First-principles data

cadmium indium selenide (CdIn2Se4) [I-42m] / r2SCAN+rVV10 / effective hole mass parallel to the ab plane: 0.59 m_e / mh* (∥ c): 0.83 m_e
C15H10Br2ClHgN3O [P-1] / r2SCAN+rVV10 / 5d-projected electron count per Hg site in the occupied bands: 9.9 / occupied Hg 5d band centre relative to the VBM: -6.33 eV / 2p-projected electron count per C site in the occupied bands: 2.6 / occupied C 2p band centre relative to the VBM: -5.32 eV / 2p-projected electron count per O site in the occupied bands: 4.6 / occupied O 2p band centre relative to the VBM: -3.74 eV
MgIrO4 [P21/c] / GW (G₀W₀@HSE06) / computed direct gap Eg^dir: 1.00 eV / QP weight at the VBM: 0.70 / CBM quasiparticle weight Z: 0.72
OsICl6 [C2/m] / r2SCAN+rVV10 / largest sphere-integrated spin magnetic moment: 1.45 Bohr magnetons